{"compound": "HfZrTeSe", "space_group": "No. 6", "system": "1/1 SL", "method": "MACE-MPA-0 (machine-learned potential)", "volume [Å3/atom]": 22.4}
{"compound": "Nb2CoIrSi2", "space_group": "No. 115", "system": "2/2 SL", "method": "r2SCAN meta-GGA", "volume [Å3/atom]": 16.0}
{"compound": "zincblende GaN", "space_group": "No. 216", "measured": "GaN (wurtzite, P63mc): bulk modulus 210 GPa (300 K, adiabatic, from the measured elastic constants)", "method": "DFT (PBEsol)", "bulk modulus B [GPa]": 188}
{"compound": "Co2HfGe2", "space_group": "No. 139", "method": "MACE-MPA-0 (machine-learned potential)", "formation energy [eV atom⁻¹]": -0.42}